Calculations on TiGe [Cmcm, #63] with hybrid DFT (HSE06) yield a cell volume per atom of 18 Å³/atom.

Calculations on La3SnO [Imm2] with MACE-MPA-0 (machine-learned potential) yield a lowest zone-center optical phonon frequency (negative if imaginary) of 47.19 cm⁻¹.

Calculations on Cd2In2O5 [R3m, #160] with MACE-MPA-0 (machine-learned potential) yield an elastic stiffness c44 of 23.86 GPa, a VRH Poisson's ratio of 0.396, a longitudinal acoustic velocity (polycrystalline average) of 4.853 km/s, a polycrystalline shear wave velocity of 2.015 km/s and a Debye temperature ΘD from the average sound velocity of 273.2 K.

Calculations on Ag3ZnAl6 [P-3m1, #164] with TM (remark: doubtful) yield a N(E) within ~0.2 eV of EF of 0.306 states/eV per atom.

With DFT (r2SCAN), we obtain for Pb3GeO6 [R-3, #148] a cell volume per atom of 13 Å³/atom.

Calculations on Fe4Ag5 [I4/mmm, #139] with DFT (PBEsol) yield a N(E) within ~0.2 eV of EF of 0.562 states/eV per atom, a spin polarization near EF of -40.17 %, a modulus of rigidity (Hill average) of 44.42 GPa, a VRH Young's modulus of 119.8 GPa, an elastic stiffness c11 of 197.3 GPa and an elastic stiffness c12 of 73.48 GPa.

Calculations on MgPbC4N4S4 [I-4, #82] (lattice fixed to that of MgHgC4N4S4) with DFT (PBEsol) yield a lowest zone-center optical phonon frequency (negative if imaginary) of -28.71 cm⁻¹.

Calculations on InAlGa2Sb4 [I-4, #82] with DFT (r2SCAN) yield a volumetric mass density of 5.233 g/cm^3, an average nearest-neighbor distance of 2.680 angstrom, a lattice parameter a of 6.253 angstrom, a lattice parameter c of 12.47 angstrom, an average distance d_avg from Al to the 4 nearest atoms of 2.686 angstrom and an average distance d_avg from Ga to the 4 nearest atoms of 2.663 angstrom.

With DFT (r2SCAN), we obtain for ZrPt5 [Cmmm, #65] a formation energy from the elements of -0.8 eV/atom.

With DFT (r2SCAN), we obtain for SiGe [P21, #4] (uniaxial strain ε = -2% along [100]) a longest Ge–X distance (X = first-shell neighbor) of 2.470 angstrom and a mean strain normal to the load axis of 0.346 %.

Calculations on TiTa2N [P4/nmm, #129] with DFT (LDA) yield a N(E) within ~0.2 eV of EF of 0.602 states/eV per atom.

With DFT (r2SCAN), we obtain for Na2Ca2PAs [P4mm] (remark: doubtful) a mh* (harmonic average over directions) of 2.874 m_e.